Simulation summary

Compound; Space group; Theory; Result
cobalt tin antimonide (Co4SnSb12); Im-3; r2SCAN; "vF (rms) 4.36 10⁵ m/s; plasma frequency along the a axis 2.88 eV; ωp,b 2.88 eV; Drude plasma frequency for E ∥ c 2.88 eV"
Co-Ru compound CoRu3; P6_3/mmc; r2SCAN; "vF (rms) 3.32 10⁵ m/s; plasma frequency along the a axis 4.47 eV; ωp,b 4.47 eV; Drude plasma frequency for E ∥ c 5.08 eV"
zirconium gallium carbide (Zr3GaC); Pm-3m; r2SCAN; "vF (rms) 4.40 10⁵ m/s; plasma frequency along the a axis 3.42 eV; ωp,b 3.42 eV; Drude plasma frequency for E ∥ c 3.42 eV"
IrTe2 (iridium ditelluride); P-3m1; r2SCAN; "vF (rms) 6.48 10⁵ m/s; plasma frequency along the a axis 5.49 eV; ωp,b 5.49 eV; Drude plasma frequency for E ∥ c 4.04 eV"
yttrium zirconium nitride (Y3ZrN4); R-3m; r2SCAN; "vF (rms) 7.34 10⁵ m/s; plasma frequency along the a axis 4.50 eV; ωp,b 4.50 eV; Drude plasma frequency for E ∥ c 2.74 eV"
LuPd2Si; Pnma; r2SCAN; "vF (rms) 3.92 10⁵ m/s; plasma frequency along the a axis 2.32 eV; ωp,b 3.31 eV; Drude plasma frequency for E ∥ c 2.20 eV"
titanium selenide (Ti5Se4); I4/m; r2SCAN; "vF (rms) 1.79 10⁵ m/s; plasma frequency along the a axis 1.45 eV; ωp,b 1.45 eV; Drude plasma frequency for E ∥ c 1.40 eV"
Au-Ga-Sn compound AuGaSn; P4/nmm; r2SCAN; vF (rms) 10.48 10⁵ m/s